Li₂Mg in I4/mmm by vdW-DF-C09 (remark: doubtful: the cell and its end members may not have kept one structure) => enthalpy of mixing ΔH_mix with respect to pure P63/mmc magnesium and P63/mmc lithium -40.46 meV atom⁻¹